First-principles data

HfZr$_3$ (space group No. 44) / r²SCAN / states at Fermi level with spin-orbit coupling: 0.74 per eV per atom / cohesive energy with spin-orbit coupling: 5.68 eV/atom